DFT results

* Ba3SrY8Cu4O20 [Pm]: r²SCAN+U dNN(Cu–O) 1.97 Å, dNN(Y–O) 2.27 Å, dNN(Sr–O) 2.52 Å, dNN(Ba–O) 2.56 Å